Computed values

Crystal  Case  Functional  Remark  Result
a-InGaZnO4 model prepared by cooling at 270 K/ps  O atom (bonded to 3 In; 2.09 Å from the defect) at an O vacancy holding two H (charge +2; as one H on metal and a hydroxyl; the missing O was bonded to 1 In, 1 Ga and 2 Zn; nearest metals Ga at 1.8 Å, Zn at 2.1 Å, In at 2.3 Å, Zn at 2.5 Å and Zn at 3.3 Å)  HSE06 on r2SCAN geometries  such values missed their lab check; a learned potential made the glass  C_Q(¹⁷O) 4.69 MHz
amorphous InGaZnO_x (In/Ga/Zn molar ratio 1/3/6)  O atom (bonded to 3 Ga; 3.51 Å from the defect) at interstitial H (charge -1; as a hydroxyl; nearest metals Zn at 2.4 Å, Zn at 2.5 Å, Zn at 2.6 Å, Ga at 2.6 Å and Zn at 3.0 Å)  r²SCAN  such values missed their lab check; a learned potential made the glass; metals trap two of the electrons, and in HSE06 such forms are almost never as stable as charge +1; includes a lasting rearrangement of the glass  C_Q(¹⁷O) 5.97 MHz; quadrupolar asymmetry parameter ηQ 0.38
amorphous indium gallium oxide with an atomic In:Ga ratio of 1:5  O atom (bonded to 3 Ga; 3.00 Å from the defect) at an O vacancy holding one H (charge +1; as H on metal; the missing O was bonded to 1 In and 2 Ga; nearest metals Ga at 1.8 Å, In at 2.2 Å, Ga at 2.3 Å, Ga at 3.4 Å and Ga at 3.7 Å)  LAK on r2SCAN geometries  such values missed their lab check; a learned potential made the glass  C_Q(¹⁷O) 4.80 MHz
amorphous InGaZnO_x (In/Ga/Zn molar ratio 1/1/4)  O atom (neighbours Zn at 1.91 Å (which has 3 O), Zn at 1.96 Å (4 O), Zn at 1.98 Å (4 O), Zn at 2.02 Å (4 O); 2.9 Å from the defect) at an O vacancy (charge +2; the missing O was bonded to 1 In, 1 Ga and 1 Zn; nearest metals In at 2.2 Å, Zn at 2.3 Å, Ga at 2.8 Å, Zn at 3.1 Å and Zn at 3.4 Å)  HSE06 on r2SCAN geometries  such values missed their lab check; a learned potential made the glass; the sign means little, as η is near 1  C_Q(¹⁷O) 1.19 MHz; quadrupolar asymmetry parameter ηQ 0.87
amorphous In-Ga-Zn oxide (In:Ga:Zn = 4:2:3)  O atom (bonded to 1 In, 1 Ga and 1 Zn; 3.25 Å from the defect) at an O vacancy holding one H (charge +1; as H on metal; the missing O was bonded to 3 In and 1 Zn; nearest metals In at 2.1 Å, In at 2.3 Å, Zn at 2.3 Å, In at 2.4 Å and Zn at 3.2 Å)  r²SCAN  such values missed their lab check; a learned potential made the glass  C_Q(¹⁷O) 3.95 MHz; quadrupolar asymmetry parameter ηQ 0.09
amorphous InGaZnO_x (In/Ga/Zn molar ratio 2/3/1)  O atom (bonded to 2 Ga and 2 Zn; 3.43 Å from the defect) at interstitial H (charge -1; as H on metal; nearest metals Ga at 1.6 Å, Zn at 1.7 Å, Ga at 2.5 Å, Ga at 3.0 Å and In at 3.0 Å)  HSE06 on r2SCAN geometries  such values missed their lab check; a learned potential made the glass; usually not the lowest form at this charge; includes a lasting rearrangement of the glass  C_Q(¹⁷O) -1.93 MHz
amorphous InGaZnO_x (In/Ga/Zn molar ratio 2/2/1)  O atom (bonded to 1 In, 1 Ga and 1 Zn; 2.72 Å from the defect) at interstitial H (charge -1; as a hydroxyl; nearest metals Ga at 2.3 Å, In at 2.4 Å, In at 2.4 Å, Zn at 2.5 Å and Ga at 2.5 Å)  LAK on r2SCAN geometries  such values missed their lab check; a learned potential made the glass; it may ionize in a larger cell; metals trap two of the electrons, and in HSE06 such forms are almost never as stable as charge +1; the sign means little, as η is near 1  C_Q(¹⁷O) 2.93 MHz
amorphous InGaZnO_x (In/Ga/Zn molar ratio 10/1/1)  O atom (bonded to 4 In; 3.90 Å from the defect) at an O vacancy holding one H (charge -1; as H on metal; the missing O was bonded to 3 In and 1 Zn; nearest metals In at 1.7 Å, In at 2.0 Å, In at 2.3 Å, In at 3.5 Å and In at 3.9 Å)  LAK on r2SCAN geometries  such values missed their lab check; a learned potential made the glass; it may ionize in a larger cell; metals trap two of the electrons, and in HSE06 such forms are almost never as stable as charge +1  C_Q(¹⁷O) 1.49 MHz